Formula  Symmetry  Case  Functional  Remark  Result
MoS2  -  struck Mo lattice atom, 2H phase, CN = 6 (S), 150-atom supercell, T = 0 K, r2SCAN+rVV10 lattice parameters, v₀ ∥ [-1 0.73 0.27 -0.02], 55° from a bond axis, miss distance 0.8 Å to the Mo atom 3.1 Å ahead, single MD trajectory, 42.8 eV PKA  r2SCAN molecular dynamics  -  instantaneous KE of the primary recoil (t = 69.3 fs) 1.41 eV; instantaneous KE of the primary recoil (t = 102.54 fs) 0.41 eV; instantaneous KE of the primary recoil (t = 150.75 fs) 0.08 eV; instantaneous KE of the primary recoil (t = 226.68 fs) 1.67 eV; instantaneous KE of the primary recoil (t = 341.88 fs) 0.35 eV; instantaneous KE of the primary recoil (t = 509.46 fs) 0.69 eV
AlN(10-10) terminated by Al–NH2 and N–H groups (one per surface Al and N, respectively)  -  reaction N-AlEt2* + NH2 → N-AlEt(CH2CH2)* + NH3 (hydrogen abstraction by a radical; following N-H* + AlEt3 → N-AlEt2* + C2H6; the grafted Al is bonded to one N and one NH2 of the surface), simulation cell of area 0.93 nm²  r2SCAN+rVV10  not checked against measurements  activation energy E_a measured from the adsorbed state 0.31 eV; transition-state energy relative to the separated reactants -0.10 eV; reverse barrier height measured from the adsorbed product state 0.99 eV; overall ΔE‡ including the desorption step (greatest rise from any state to any that follows it) 0.44 eV
a-In-Ga-O (cation ratio In:Ga = 2:1)  -  In atom (bonded to 5 O; 2.66 Å from the defect) at an O vacancy with one H 4.4 Å away (charge +1; as H on metal; the missing O was bonded to 1 In and 2 Ga; the metals nearest to the vacant site are Ga at 2.1 Å, Ga at 2.5 Å, In at 2.7 Å, In at 3.1 Å and Ga at 3.2 Å)  HSE06 on r2SCAN geometries  such values missed their lab check, which had only other elements; a learned potential made the glass  C_Q(¹¹⁵In) 201 MHz
a-In-Ga-O (cation ratio In:Ga = 1:2)  -  O atom (bonded to 3 Ga; 2.95 Å from the defect) at an O vacancy (charge 0; the missing O was bonded to 1 In and 3 Ga; nearest metals Ga at 1.6 Å, Ga at 1.7 Å, Ga at 2.3 Å, In at 2.7 Å and Ga at 3.2 Å)  LAK on r2SCAN geometries  such values missed their lab check; a learned potential made the glass  electric quadrupole coupling constant C_Q of the O-17 nucleus 5.24 MHz
bixbyite In2O3  -  nearest-neighbor N_O–Mg_In pair, charge +2, spin 1, on the In site with 6 O at a mean 2.19 Å, about C1 symmetry, nucleus: O with 1 N at 1.26 Å and 1 Mg at 2.16 Å, 1.26 Å from the atom with the most spin  r2SCAN on HSE06 geometries  in a test radical the isotropic part was over 25% off the all-electron value  isotropic part of the ¹⁷O hyperfine tensor -38.3 MHz; A_dip(¹⁷O) (A∥ = A_iso + 2A_dip) 25.4 MHz
polar o-ZrO2 with 12.5% of the cations replaced by Gd and 3.12% of the O sites left vacant as compensation  -  in-plane lattice fixed to the polar phase's (001) plane at +2% biaxial strain, most stable orientation of this phase, one Zr28Gd4O62 special quasirandom structure  LDA  not checked against measurements; a more distorted form of the stress-free polar phase is lower  energy relative to the polar o-phase (Pca2_1) film -15.9 meV per formula unit
Mo  Im-3m, no. 229  (100) cleavage with Nb replacing Mo atoms at the fracture plane, Nb coverage 2.52 atoms nm⁻² or 1 per 4 primitive 1×1 cells, no net cell charge, cleavage through a 1.58 Å interlayer gap  r2SCAN+rVV10 on r2SCAN geometries  not checked against measurements; may be of another magnetic state; r2SCAN probably overstates the clean faces' magnetism  ideal work of separation to form two relaxed surfaces 7.43 J m⁻²
[WOF2(OH)2]- in aqueous media  -  trigonal bipyramid, multiplicity 2  B3LYP-D4/C-PCM with 12 explicit outer waters  -  average W–F bond length 1.988 Å; average W–O(oxo) bond length 1.730 Å; d_avg(W–OH) 1.951 Å; total number of HBs donated to the outer solvating waters 2; number of hydrogen bonds accepted from outer-sphere water molecules 7
ZnGaInO4  P2/m, no. 10  vanadium at the gallium position, Ga and Zn ordered in rows, charge 0, spin 1, about Cs symmetry, nucleus: Zn with 4 O at 1.98 to 2.00 Å, 3.18 Å from the atom with the most spin, mean of 2 alike  DD-PBE0 on HSE06 geometries  the isotropic part lacks core polarization  a_iso(⁶⁷Zn) 4.09 MHz; axial hyperfine parameter b(⁶⁷Zn) (where A∥ = a + 2b) 0.17 MHz
van der Waals heterostructure of monolayer SnS2 on polar monolayer Al2Se3 (α-In2Se3 structure)  -  (1×1)/(1×1) cell, lattice mismatch taken up by the polar layer, its dipole and fourfold-coordinated side facing SnS2  r2SCAN+rVV10  not checked against measurements; rough, as the gap is nearly or fully closed  valence band offset (VBO) of SnS2 measured upward from the polar layer's valence band edge -1.946 eV; SnS2 VBM vs. vacuum below the polar layer -8.550 eV; CBO (SnS2 CBM minus polar-layer CBM) -1.851 eV; conduction-band minimum (CBM) energy of SnS2, with the vacuum level below the polar layer set to zero -6.600 eV
a-Ga-Zn-O (cation ratio Ga:Zn = 1:1)  -  O atom (bonded to 2 Ga and 1 Zn at 1.83 to 2.07 Å), defect-free, melt-quenched sample 6  LAK on r2SCAN geometries  such values missed their lab check; a learned potential made the glass  electric quadrupole coupling constant C_Q of the O-17 nucleus 4.70 MHz
C-doped InAlP2 (P4̅m2), 3.12% C_P, 6.8×10²⁰ cm⁻³  -  periodically doped ordered alloy, neutral impurities, r2SCAN cell parameters from before doping, excluding SOC  r2SCAN  not checked against measurements  depth of the Fermi level below the VBM (pristine host, same hole density, compensating jellium) 0.211 eV
the reaction Si2H6* → 2 SiH3* on Ni/Si-terminated NiSi(111) precovered with 1.9 dmap per nm²  -  1.54 nm² cell, dmap: 1-dimethylamino-2-propoxide  harmonic transition-state theory on rev-vdW-DF2  this method missed its lab check on clean surfaces' barriers; an adsorbed state may be short-lived; the layer has a lower arrangement that the search missed  lg(k_fwd/s⁻¹) at 200 °C 7.3; lg(k_fwd/s⁻¹) at 300 °C 8.2; lg(k_fwd/s⁻¹) at 400 °C 8.8
2D In2Se3 (monolayer, structure type α-In2Se3)  -  at -2% biaxial strain, in a form with sixfold metals and the middle anion off-centre, on the polar form's lattice  PBEsol  not checked against measurements  ΔE relative to the polar phase -51.16 meV per 5-atom cell
HfZrO4  Pc  vacancy of O next to a vacancy of Zr, on the O site with 1 Hf + 2 Zr neighbours at a mean 2.11 Å, net spin 1 μB at charge -1 and 0 μB at charge -2  r2SCAN  one charge is never the lowest (negative U); such energies were too low in their lab check  vertical emission energy for radiative electron capture at charge state -1 2.42 eV
near-interface germanium interstitial in HfO2/SiO2/strained Si0.75Ge0.25(001) (lattice-matched in plane to Si)  -  1.4 Å into the amorphous SiO2 from interface 4, the lower (001) face of Si0.75Ge0.25 against SiO2, bonded to 3 O at charge +2, bonded to 1 H + 1 O + 2 Si at charge 0  HISS  one site in one model; one charge is only metastable; the defect moves or rebonds away from this site; not converged with the cell's size; the same calculation in HSE06 missed its lab check  E(+2/0) − E_V, with E_V of Si0.75Ge0.25 -0.91 eV
amorphous mixed oxide of indium, gallium and zinc in the atomic proportions 1:1:2  -  O atom (of a hydroxyl; neighbours Zn at 2.10 Å (which has 4 O), In at 2.18 Å (6 O), In at 2.35 Å (5 O); H at 0.996 Å; 1.0 Å from the defect) at interstitial H (charge +1; as a hydroxyl; nearest metals Zn at 2.2 Å, Zn at 2.5 Å, In at 2.6 Å, In at 2.8 Å and In at 2.8 Å), convolved with a 1 eV broadening function, energies calibrated on the observed peak of ZnO  LAK with a full core hole on r2SCAN geometries  not checked against measurements; a learned potential made the glass  O K-edge σ_abs at peak 1 of 3 1.04 Mb; O K-edge absorption cross section at the 2nd of 3 peaks 1.24 Mb; maximum cross-section of the 3rd of 3 peaks in the O K-edge absorption spectrum 0.29 Mb
SiO2 film on Si3N4  -  Si atom (bonded to 4 O at 1.62 to 1.64 Å; 2.8 Å from the defect's centre; 3.7 Å into the amorphous SiO2 from the other interface) at an O vacancy (charge +2; 5.1 Å into the amorphous SiO2 from the interface) in a stack  r2SCAN ΔSCF on HSE06 geometries  atoms' shifts narrowly missed their lab check; one small model of the interface; the frozen core made Si's shifts 12% too large in test molecules; includes this model's interface dipole  Si 2p BE shift (reference: mean peak position inside the amorphous Si3N4, defect absent) 2.89 eV
gas-phase oxidative addition Mo(EtCp)2 + SiH4 → MoH(EtCp)2(SiH3)  -  -  PBE0-D3(BJ)//ωB97X-D3(BJ)  the same calculation in ωB97M-V missed its lab check on transition metals' reaction enthalpies  298 K reaction enthalpy -149.0 kJ mol⁻¹
an extra Ag atom in amorphous Si4O5N2  -  charge +1, mean over cells' lowest sites  r2SCAN  this method missed its lab check; a learned potential made the glass  shortest interatomic distance from Ag 2.25 Å
amorphous In-Ga-Zn oxide (In:Ga:Zn = 10:1:1)  -  O atom (of a hydroxyl; neighbours In at 2.23 Å (which has 6 O), In at 2.26 Å (6 O), In at 2.48 Å (6 O); H at 0.977 Å; 0.98 Å from the defect) at interstitial H (charge -1; as a hydroxyl; nearest metals In at 2.4 Å, In at 2.7 Å, In at 2.8 Å, Ga at 2.9 Å and In at 3.4 Å)  r2SCAN  not checked against measurements; a learned potential made the glass; the structure isn't a minimum in HSE06; it may ionize in a larger cell; metals trap two of the electrons, and in HSE06 such forms are almost never as stable as charge +1; includes a lasting rearrangement of the glass; without the cell's charged background, about 0.2 eV higher per unit of positive charge; with the core hole its sign may differ  O 1s XPS binding energy shift (initial-state approximation) referenced to the mean of all O sites in the defect-free film 0.90 eV; ΔE_B(O 1s, initial state) with respect to the same site in the defect-free cell 1.22 eV
gaseous SbCl3(thf)  -  name: trichloro(tetrahydrofuran)antimony  ωB97M-V without VV10//ωB97X-D3(BJ)  -  dipole moment 5.25 D
wurtzite GaN  -  nearest-neighbor Be_i–Mg_Ga pair, charge +1, atom: Mg with 4 N at 1.95 to 2.11 Å and 1 Be at 2.26 Å, part of the defect  r2SCAN ΔSCF  such values missed their lab check, which had only other elements; the frozen core may make Mg's shifts 10 to 20% too large  Mg 2p BE shift referenced to the magnesium-on-gallium defect with charge -1 1.29 eV; initial-state contribution to the Mg 2p core-level shift relative to substitutional Mg on the Ga site in charge state -1 1.33 eV; final-state component of the Mg 2p CLS (vs. Mg_Ga with q = -1) -0.04 eV
zincblende GaP  -  S_i defect, in the lowest-energy configuration along its migration path  HSE06  not checked against measurements  defect relaxation volume for q = 0 21.3 Å^3